1. rhombohedral Al2PSb [R3m], under 1 GPa: B1WC computed smallest direct gap 1.402 eV
2. triclinic Bi3SbS4Br4 [P1], biaxially strained by +2.4% in the (100) plane: B1WC computed smallest direct gap 2.532 eV
3. cubic Sr3CaS4 [Pm-3m]: DD-RSH-CAM computed smallest direct gap 4.247 eV
4. orthorhombic PbZn3Se2Te2 [Amm2]: GW (G₀W₀@HSE06) computed smallest direct gap 2.357 eV
5. 4H-zinc sulphide, -1.2% uniaxial strain parallel to [11-20]: B1WC computed smallest direct gap 3.217 eV; vs lab value: unstrained ZnS (4H, P63mc): band gap 3.85 eV
6. SrSnO2 [Pmmn]: DD-r2SCANH computed smallest direct gap 2.456 eV
7. tetragonal Al4PAs2Sb [I-4], constrained to the Ga4PAs2Sb lattice: hybrid DFT (HSE06) computed smallest direct gap 1.742 eV
8. triclinic BaPtSe6 [P-1]: evGW@r2SCAN computed smallest direct gap 2.418 eV